Computed values

r2SCAN+rVV10 run on bilayer of GaSe-type Ga2SSe (Se-Ga-Ga-S from the bottom) on GaS in AbbA CbbC stacking, atomic planes listed from the bottom, A/B/C for anions, layers strained to share one in-plane unit cell (remark: not checked against measurements) finished: vacuum-aligned VBM (upper-side vacuum as zero, at 0.17 of the Γ-to-K path) = -6.221 eV, layer 1 character of the valence-band maximum (bottom layer = 1) = 38 %, layer 2 character of the valence-band maximum (bottom layer = 1) = 62 %, conduction band minimum at M relative to the top vacuum level = -4.013 eV, layer-projected weight of the conduction band minimum (CBM) on layer 1 from the bottom = 90 %, layer-projected weight of the conduction band minimum (CBM) on layer 2 from the bottom = 10 %
HSE06 ΔSCF on r2SCAN geometries run on amorphous indium gallium zinc oxide with an atomic ratio of In:Ga:Zn = 5:1:6, Zn atom (neighbours O at 1.90, 1.95, 1.99 and 2.09 Å; nearest metal Zn at 2.89 Å; 2.65 Å from the defect) at interstitial H (charge +1; as a hydroxyl; nearest metals Zn at 2.5 Å, Zn at 2.5 Å, Zn at 2.5 Å, Zn at 2.6 Å and Zn at 2.8 Å) (remark: not checked against measurements; a learned potential made the glass; includes a lasting rearrangement of the glass; without the cell's charged background, about 0.2 eV higher per unit of positive charge) finished: Zn 2p core-level binding energy shift relative to the Zn average in the defect-free film = 0.00 eV
r2SCAN meta-GGA run on non-crystalline In-Ga oxide of metal composition In:Ga = 1:5, O atom (bonded to 3 Ga; 2.73 Å from the defect) at an O vacancy holding two H (charge +2; as one H on metal and a hydroxyl; the missing O was bonded to 1 In and 2 Ga; nearest metals Ga at 1.8 Å, Ga at 1.9 Å, In at 2.3 Å, Ga at 3.1 Å and Ga at 3.3 Å) (remark: not checked against measurements; a learned potential made the glass; without the cell's charged background, about 0.2 eV higher per unit of positive charge; with the core hole its sign may differ) finished: O 1s binding energy shift in the initial-state approximation, relative to the O mean in the pristine film = 0.47 eV, O 1s BE shift (initial state only, same atom, defective minus pristine) = 0.17 eV
PBEsol ΔSCF on HSE06 geometries run on HfO2 on GaN(0001), N atom (bonded to 3 Ga at 1.85 to 1.86 Å; 0.0 Å from the defect's centre; 1.1 Å into the GaN from the interface at the N face (000-1) of GaN) at an N dangling bond (backed by three Ga) (charge -1; 1.1 Å into the GaN from the interface at the N face (000-1) of GaN) in a stack (remark: atoms' shifts narrowly missed their lab check; one small model of the interface) finished: N 1s core-level shift (CLS) referenced to the same atom in the defect-free cell = -1.89 eV, N 1s core-level shift in the initial-state approximation, with respect to the same atom in the absence of the defect = -1.40 eV, final-state component of the N 1s CLS vs. the same atom in the defect-free cell = -0.49 eV
HSE06 on r2SCAN geometries run on 3C-SiC (space group F-43m) doped with 3.0×10²¹ cm⁻³ Pb occupying 6.25% of the Si sites, periodic dopants in charge state q = 0, undoped lattice parameters from r2SCAN, w/o SOC (remark: not checked against measurements) finished: number of mobile carriers per dopant in the bands of the host = 0.00, calculated host bandgap before doping = 2.223 eV, calculated gap between occupied and unoccupied bands of the doped supercell at the sampled k-points = 2.271 eV
r2SCAN on r2SCAN+rVV10 geometries run on clean MgO(100), intact adsorbed MoF6, surface coverage 0.71 nm⁻² (remark: a bond of the surface opens) finished: E_vac(with adsorbate) − E_vac(without adsorbate) = 1.02 eV
r2SCAN+rVV10 run on Ir(111) with one fcc-bound O atom per four top-layer Ir atoms (2×2 periodicity), C atom (bonded to 3 H and C) of intact adsorbed (1,5-cyclooctadiene)(ethylcyclopentadienyl)iridium, surface coverage 0.98 nm⁻² finished: bond length d(C-H) = 1.09 Å, C–C bond length = 1.54 Å, Δz above the uppermost heavy atom of the adsorbate-free surface = 3.1 Å
GGA-PBEsol run on Janus monolayer of SnS-type SiGeSe₂ with the SiSe half above and the GeSe half below, uniform polarization reversal at fixed lattice (remark: not checked against measurements) finished: activation barrier for polarization switching = 44.40 meV per 4-atom cell
DFT-LDA run on one-layer CuLaP₂Se₆ sheet adopting the CuInP₂S₆ structure, nonpolar reference, at the polar phase's lattice (remark: not checked against measurements) finished: total energy referenced to the polar configuration = 136.44 meV per 10-atom cell
r2SCAN with semicore states run on non-crystalline Ga-Zn oxide of metal composition Ga:Zn = 2:1, Ga atom (bonded to 4 O at 1.83 to 1.87 Å) (the higher in coupling of 2 such), pristine, quenched model 3 (remark: such values missed their lab check; a learned potential made the glass) finished: gallium-71 quadrupolar coupling C_Q = -11.3 MHz
LAK on r2SCAN geometries run on amorphous indium gallium zinc oxide with an atomic ratio of In:Ga:Zn = 2:1:2, In atom (bonded to 6 O at 2.04 to 2.30 Å), pristine, quenched model 5 (remark: such values missed their lab check, which had only other elements; a learned potential made the glass) finished: ¹¹⁵In quadrupolar coupling constant C_Q = -144 MHz
r2SCAN meta-GGA run on V_O + 2H defect close to the β-Ga₂O₃(2̄01)/amorphous Al₂O₃ interface, 3.1 Å from interface 1 on the amorphous Al₂O₃ side (remark: one site in one model; one charge is only metastable; the passivant doesn't stay bonded at the defect; its depth differs with its charge; the same calculation in HSE06 missed its lab check) finished: defect transition energy (+4/+3) measured upward from the top of the β-Ga₂O₃ valence band = 3.87 eV
ωB97M-V/SMD//B3LYP-D4 run on breaking of the Al-As bond in a cluster model of AlAs, AlCl₂(H₂O)-AsH₂, on reaction with OH⁻ in the aqueous phase, reactants plus 3 explicit H2O, etchant conc. 1 M, hydrolysis route (remark: this method missed its lab check; in ωB97M-V/SMD it lies below a neighboring minimum, so is no barrier from that side; includes the metal's uptake of water; the metal may hold too few waters) finished: relative free energy of the second transition structure (H transfer) at 25 °C, with the sum of the isolated reactants set to zero = -66.8 kJ mol⁻¹
B3LYP-D4/C-PCM run on the aqueous cleavage of the Si-O bond of Si(C6H5)(OH)2-OSiH3 (a cluster model of a low-k film or a silane's monolayer) by water (helped by H3PO4), 3 further explicit waters, etchant at 1 mol/L, associative path (remark: this method missed its lab check) finished: ΔG(lower → upper point) at T = 25 °C using the barrier-determining pair from ωB97M-V = 86.8 kJ mol⁻¹
r2SCAN meta-GGA run on an extra O atom in amorphous Ni60Nb40, mean over cells, without zero-point energy (remark: not checked against measurements; an unconverged hop may be higher; for H in metallic glasses such barriers are mostly above the measured ones; a learned potential made the glass) finished: permeability activation energy EΦ per atom referenced to ³O₂(g) = -1.92 eV
r2SCAN + T-matrix and Boltzmann transport run on beta-Si₃N₄ (P6₃/m), K_Si defect, charge state -3, off-site K (interstitial–vacancy-like), free-carrier scattering neglected, defect concentration 1×10²⁰ cm⁻³ (remark: this method missed its lab check on dopants that give free carriers; the defect's scattering is probably a little low; this method makes the pure crystal's conductivity far too high; rough, as a distortion around the defect is nearly unstable) finished: lattice thermal conductivity perpendicular to the c axis at room temperature = 63.5 W/m-K, lattice thermal conductivity along the c axis at room temperature = 105 W/m-K
r2SCAN meta-GGA run on Al₃Ni₂ (P3̄m1) finished: mean net atomic charge of Ni from Bader (QTAIM) analysis = -2.75 e, mean net atomic charge of Al from Bader (QTAIM) analysis = 1.83 e
collision-limit rate theory on r2SCAN-D4//ωB97X-D3(BJ) run on homogeneous gas reaction in which NbHCl₄ and BH₃ swap ligands to yield NbH₂Cl₃ and BH₂Cl (remark: not checked against measurements; no saddle was found, and the real rate may be far lower) finished: log10 of an upper bound on the high-pressure-limit rate coefficient in cm³ molecule⁻¹ s⁻¹ at 100 °C = -13.6, log10 of an upper bound on the high-pressure-limit rate coefficient in cm³ molecule⁻¹ s⁻¹ at 200 °C = -12.4, log10 of an upper bound on the high-pressure-limit rate coefficient in cm³ molecule⁻¹ s⁻¹ at 300 °C = -11.6, log10 of an upper bound on the high-pressure-limit rate coefficient in cm³ molecule⁻¹ s⁻¹ at 400 °C = -11.0
r2SCAN+rVV10 run on bilayer of WSiGeN4 (N-Ge-N-W-N-Si-N from the bottom) on WSi2N4 midway between AbBcBbA BcCaCcB and AbBcBbA CaAbAaC stacking, atomic planes listed from the bottom, A/B/C for anions, layers strained to share one in-plane unit cell (remark: not checked against measurements) finished: E_rel vs. AbBcBbA BcCaCcB stacking = 16.02 meV per unit cell, d_int (distance between the layers' facing atomic planes) = 3.013 Å, potential step ΔV (upper minus lower vacuum) = 558.8 mV
a mean-field microkinetic model on r2SCAN+rVV10//rev-vdW-DF2 (worse than guessing on published processes) run on thermal W ALD on W(110) using W((CH₃)₃CN)2(N(CH₃)₂)2 followed by O₃ and then H₂, doses: 10 Pa for 2 s then 100 Pa for 10 s then 100 Pa for 10 s, with 5 s purges (remark: this model missed its lab check; the model has no sink for the precursor's carbon, so any that stays limits growth; saturation is unsure, as dense layers rebuild the surface; no growth of W, with solid W17O47 favoured; that may be false, as this functional puts deposition too far uphill) finished: net growth per cycle (GPC) of W at 200 °C = 0.00 atoms/nm², net growth per cycle (GPC) of W at 300 °C = 0.00 atoms/nm²
HSE06-D3(BJ)//r2SCAN+rVV10 run on OH/H-terminated Si(100)-(2×1) (one of each per dimer, all OH on the same side of the dimer row), reaction O-H* + O-SiH2(NEt2)* → (O)2SiH2* + HNEt2 (later ligand exchange; following O-H* + SiH2(NEt2)2 → O-SiH2(NEt2)* + HNEt2; the grafted Si is bonded to one O of the surface), 1.18 nm² surface cell (remark: its k-points omit Γ, so the gap may be too wide) finished: calculated pre-reaction bandgap of the thin slab with surface states included = 1.99 eV, vacuum-referenced highest occupied level of the unreacted slab = -4.84 eV, E_LUMO − E_vac of the slab before reaction = -2.85 eV, calculated thin-slab band gap including surface states at the transition state = 1.94 eV
r2SCAN meta-GGA run on nitrogen dangling bond with three Ga neighbours plus an added F atom, near the interface of an Al₂O₃ on GaN(0001) stack, 1.3 Å inside GaN from interface 2, Al₂O₃/GaN on the (0001̄) N face (remark: one site in one model; the site was built around H, so may be tight; a lower structure may be missing; not checked against measurements) finished: EB for F relative to F_i 5.1 Å into GaN (EF at GaN VBM, EB > 0 bound) = 2.48 eV
LAK on r2SCAN geometries run on amorphous indium gallium zinc oxide with an atomic ratio of In:Ga:Zn = 10:1:1, In atom (neighbours O at 2.05, 2.07, 2.08 and 2.13 Å; nearest metal In at 3.19 Å; 2.28 Å from the defect) at an O vacancy (charge +2; the missing O was bonded to 4 In; nearest metals In at 2.3 Å, In at 2.5 Å, In at 2.5 Å, In at 3.1 Å and In at 3.6 Å) (remark: such values missed their lab check, which had only other elements; a learned potential made the glass; the sign means little, as η is near 1) finished: ¹¹⁵In quadrupolar coupling constant C_Q = 291 MHz, asymmetry ηQ of the quadrupole coupling tensor = 0.97
ωB97M-V/SMD//B3LYP-D4 run on oxidation of the Si-Si bond of Si(OH)F-Si by H₂O₂ with F⁻ in water, on an edge of a ten-atom silicon cage capped with H as on a (100) face (cluster model), stepwise oxidation by 1 molar preassociated etchant with 3 added explicit waters (remark: this method missed its lab check) finished: E_elec(RC) rel. to isolated reactants = -46.6 kJ mol⁻¹, electronic energy of the first transition state (Si–O bond formation with 2 hydrogen transfers) with respect to the isolated reactants = -26.2 kJ mol⁻¹, ΔEel(separated reactants → intermediate adduct) = -43.5 kJ mol⁻¹, electronic energy of the second transition state relative to the separated reactants (Si-O forms, Si-Si breaks, O-O breaks and 3 H transfers) = -13.9 kJ/mol, product complex (PC) electronic energy relative to infinitely separated reactants = -569.8 kJ mol⁻¹